Neutral Pd on the Zn site in Ti2PdCu2Zn2 in R-3m (vs. pure elements, 28 atoms/cell) was studied in r2SCAN meta-GGA, where its formation enthalpy equals 0.00 eV.
A neutral Sb vacancy (8-fold site) in LaAgSb2 in P4/nmm (vs. pure elements, 32 atoms/cell) was studied in rev-vdW-DF2 (remark: doubtful: it includes the strain energy of another functional's geometry), where its formation enthalpy equals 1.21 eV.
Within OFR2, a neutral La vacancy (site 1 of 2) in La3Pt2Si4 in C2/m (vs. pure elements, 27 atoms/cell) (remark: doubtful: it includes the strain energy of another functional's geometry) is found to have a formation enthalpy of 4.65 eV.
Within SG4, a neutral Au vacancy (site 2 of 5) in TaAu5 in Amm2 (36-atom supercell, Ta-rich conditions) (remark: doubtful: it includes the strain energy of another functional's geometry) is found to have a formation enthalpy of 1.52 eV.
Neutral W on the Mn site in WMn2 in Fd-3m (24-atom supercell, W-rich conditions) was studied in GGA-PBEsol, where its formation enthalpy equals 1.13 eV.
Within r2SCAN-L, neutral interstitial Ba in BaMg8Al4 in I4/mmm (vs. pure elements, 52 atoms/cell) (remark: doubtful: it includes the strain energy of another functional's geometry) is found to have a formation enthalpy of 2.65 eV.
Within PET-OMat-S (machine-learned potential), a neutral Sb vacancy (site 3 of 3) in In6P2AsSb3 in Pm (24-atom cell, from the pure elements) is found to have a formation enthalpy of 1.72 eV.
Within r2SCAN meta-GGA, a neutral Mn vacancy in Mn2FeB2 in P4/mbm (vs. pure elements, 40 atoms/cell) is found to have a formation enthalpy of 3.09 eV.
Within N12, neutral Fe on the Co site in Hf2FeIr2CoGa2 in P-4m2 (vs. pure elements, 32 atoms/cell) (remark: doubtful: it includes the strain energy of another functional's geometry) is found to have a formation enthalpy of 0.18 eV.
Within SCAN+rVV10, neutral interstitial Te in MgCd6Se6Te in R3m (vs. pure elements, 42 atoms/cell) (remark: doubtful: it includes the strain energy of another functional's geometry) is found to have a formation enthalpy of 1.78 eV.
A neutral Al-on-As antisite (site 2 of 4) in In4Al3As4Sb3 in Cm (42-atom cell, from the pure elements) was studied in GGA-PBEsol (remark: doubtful: it relaxed to a cell whose proportions differ from the given one's by over 8%), where its formation enthalpy equals 2.08 eV.
Within GGA-PBEsol, a neutral La vacancy (13-fold site) in La3ZnO in Imma (vs. pure elements, 30 atoms/cell) (remark: doubtful: a label or description may not fit the structure that was computed) is found to have a formation enthalpy of 1.52 eV.
Neutral Ni on the Si site (next to 3 Si and 4 Ti) in TiNiSi4 in C2/m (vs. pure elements, 36 atoms/cell) was studied in rev-vdW-DF2 (remark: doubtful: it includes the strain energy of another functional's geometry), where its formation enthalpy equals 0.50 eV.
Within r2SCAN meta-GGA, a neutral Co vacancy in TiFeCoGa in F-43m (vs. pure elements, 32 atoms/cell) is found to have a formation enthalpy of 2.11 eV.
Within r2SCAN+rVV10, a neutral Co vacancy (next to 8 Co and 4 Cu) in Co5NiCu2 in Pmm2 (vs. pure elements, 32 atoms/cell) (remark: doubtful: it includes the strain energy of another functional's geometry) is found to have a formation enthalpy of 1.58 eV.
Within r2SCAN meta-GGA, a neutral Nb vacancy in TiNbCo4 in C2/m (36-atom cell, from the pure elements) (remark: doubtful: it includes the strain energy of another functional's geometry) is found to have a formation enthalpy of 2.21 eV.